SiC (space group F-43m), in uniaxial strain normal to (100), lateral lattice held
functional: DFT-r2SCAN
remark: past the first instability in r2SCAN
stiffness of the softest long-wavelength acoustic wave (at 33% tensile strain): -4.7 GPa

AlN (aluminium nitride) (space group P6₃mc, no. 186), wurtzite structure, in compression along [2-1-10], other stresses relaxed
functional: DFT-r2SCAN
remark: past the first instability in r2SCAN
stiffness of the softest long-wavelength acoustic wave (at 14% compressive strain): -1.9 GPa

W (wolfram) (space group Pm-3n, no. 223), A15 structure, in tension along [110], other stresses relaxed
functional: DFT-r2SCAN
stiffness of the softest long-wavelength acoustic wave (at 10% tensile strain): 73.2 GPa
stiffness of the softest long-wavelength acoustic wave (at 15% tensile strain): 53.4 GPa

Ru (elemental ruthenium) (space group Fm-3m, no. 225), under a constant hydrostatic pressure of 4 GPa, in shear on (111) along [11-2], other stresses relaxed, stress and strain counted from the hydrostatic state
functional: DFT-r2SCAN
stiffness of the softest long-wavelength acoustic wave (at 7% shear strain): 134.9 GPa